Relaxed structures from a DFT study of the aqueous cleavage of the Cd-Te bond of Cd(OH)(H2O)2-TeH (a cluster model of CdTe) by HCl; 3 further explicit waters, its parts already together

They can include metastable forms and fragments. Learned potentials proposed many of the starting structures.

The reactants' complex (1 Cd, 1 Cl, 13 H, 6 O and 1 Te atoms, singlet), relaxed in B3LYP-D4 in a continuum of water:
22
pbc="F F F"
O -1.506 -0.469 -1.18
Cd 0.62 -1.231 -1.718
O 0.993 -1.955 0.452
O 1.517 0.861 -1.244
Te 1.211 -2.761 -3.877
Cl 2.662 0.418 1.655
O -1.434 -1.201 1.471
O -0.807 2.098 -0.491
O -0.332 1.236 2.065
H -1.672 -0.806 -0.267
H 1.592 -1.298 0.885
H 0.128 -1.837 0.914
H 1.979 0.794 -0.373
H 0.742 1.446 -1.062
H 0.613 -1.6 -4.914
H 0.636 1.032 2.033
H -1.414 0.506 -1.053
H -2.038 -1.602 2.113
H -1.155 2.993 -0.618
H -0.716 1.961 0.484
H -1.153 -0.331 1.846
H -0.466 1.745 2.879

The products' complex (1 Cd, 1 Cl, 13 H, 6 O and 1 Te atoms, singlet), relaxed in B3LYP-D4 in a continuum of water:
22
pbc="F F F"
O -2.014 1.449 1.538
Cd -1.778 0.336 -0.542
O 0.009 1.672 -1.14
O -0.819 -1.271 0.794
Te 1.093 0.747 3.158
Cl -4.011 0.869 -1.404
O 2.171 0.327 -0.205
O -1.108 -1.118 -2.297
O 1.099 -2.041 -1.013
H -2.073 2.414 1.439
H 0.849 1.247 -0.823
H -0.028 2.535 -0.699
H -0.311 -0.794 1.491
H -0.13 -1.724 0.252
H 0.987 -0.731 3.927
H -1.207 1.293 2.087
H 2.018 0.348 0.771
H 3.07 0.666 -0.337
H -0.247 -1.513 -2.017
H -0.92 -0.621 -3.109
H 1.673 -2.818 -1.086
H 1.676 -1.272 -0.786

An intermediate (1 Cd, 1 Cl, 13 H, 6 O and 1 Te atoms, singlet), relaxed in B3LYP-D4 in a continuum of water:
22
pbc="F F F"
O 1.746 -0.459 0.59
Cd 0.794 1.694 0.596
O 1.723 -0.452 -2.195
O -1.38 0.984 0.075
Te 1.856 3.154 -1.47
Cl 0.565 1.957 3.072
O -0.864 -1.153 -1.552
O -0.377 -2.122 1.063
O -1.765 -0.185 2.563
H 1.034 -1.104 0.842
H 2.297 -0.825 -2.882
H 1.821 0.521 -2.263
H -1.727 0.563 0.893
H -1.28 0.242 -0.572
H 0.336 3.451 -2.089
H 0.03 -0.961 -1.921
H -0.69 -1.938 0.152
H -1.419 -1.414 -2.302
H -0.928 -1.546 1.635
H 1.891 -0.618 -0.37
H -1.129 0.432 2.983
H -2.535 -0.22 3.151

The products' complex (1 Cd, 1 Cl, 13 H, 6 O and 1 Te atoms, singlet), relaxed in B3LYP-D4 in a continuum of water:
22
pbc="F F F"
O -1.444 1.386 1.681
Cd -1.067 0.436 -0.48
O 0.973 1.668 -0.679
O 0.308 -0.952 0.842
Te 1.95 1.817 2.772
Cl -2.558 1.919 -1.821
O -2.704 -1.239 0.045
O -0.369 -0.973 -2.261
O 1.928 -1.994 -1.143
H -1.822 2.278 1.621
H 1.348 1.729 0.234
H 0.818 2.589 -0.946
H 0.811 -0.348 1.423
H 0.977 -1.363 0.247
H 2.454 0.248 3.048
H -0.553 1.514 2.089
H -2.636 -1.497 0.979
H -3.611 -0.905 -0.055
H 0.498 -1.367 -2.005
H -0.196 -0.461 -3.067
H 2.127 -2.942 -1.199
H 2.768 -1.543 -1.326

The reactants' complex (1 Cd, 1 Cl, 13 H, 6 O and 1 Te atoms, singlet), relaxed in B3LYP-D4 in a continuum of water:
22
pbc="F F F"
O -1.337 0.883 -0.964
Cd 0.535 -0.415 -1.494
O 1.355 -0.966 0.619
O 1.649 1.717 -1.082
Te 1.458 -1.103 -3.981
Cl 1.687 1.835 2.043
O -1.073 -1.699 1.71
O -0.993 -2.232 -0.964
O -1.304 1.021 1.744
H -1.389 0.99 0.022
H 1.568 -0.136 1.107
H 0.606 -1.359 1.125
H 2.567 1.666 -1.392
H 1.713 1.853 -0.105
H 2.144 0.4 -4.205
H -0.393 1.356 1.942
H -1.228 1.781 -1.313
H -1.317 -2.197 2.504
H -1.835 -2.099 -1.426
H -1.198 -2.138 -0.004
H -1.299 -0.754 1.881
H -1.914 1.596 2.232
